Calculated properties

We ran DFT (r2SCAN) on Pd2Zr4O [Fd-3m] and found that its log moment slope with log volume is 5.17 and its hydrostatic bulk modulus is 156 GPa.